Hg4Na4Te3Se (Cm) by r2SCAN => ρ 5.805 g/cc, mean nearest-neighbour (NN) spacing 2.731 Å, unit-cell edge length a 18.85 Å, lattice constant b 5.657 Å, c-axis length 7.848 Å, conventional unit cell angle β 112.0 deg
GaB7N8 (P3m1) by r2SCAN => ρ 4.080 g/cc, mean nearest-neighbour (NN) spacing 1.585 Å, unit-cell edge length a 5.279 Å, c-axis length 4.341 Å, average distance d_avg from Ga to the 4 nearest atoms 1.809 Å, average distance d_avg from B to the 4 nearest atoms 1.597 Å
Ti6Al2P (P-62m) by r2SCAN => ρ 4.243 g/cc, mean nearest-neighbour (NN) spacing 2.614 Å, unit-cell edge length a 7.145 Å, c-axis length 3.295 Å, average distance from the Al site to its 9 nearest neighbors 2.740 Å
TiTa (P4/mmm) by PBEsol => ρ 11.27 g/cc, mean nearest-neighbour (NN) spacing 2.798 Å, unit-cell edge length a 3.255 Å, c-axis length 3.182 Å, average distance from the Ta site to its 8 nearest neighbors 2.798 Å